r2SCAN+rVV10 gives ordered Sn$_{0.5}$Ge$_{0.5}$Se in P4/mmm, #123 (remark: doubtful: the cell and its end members may not have kept one structure) a formation energy referenced to the Fm$\bar{3}$m phases of SnSe and GeSe of 32.00 meV per atom.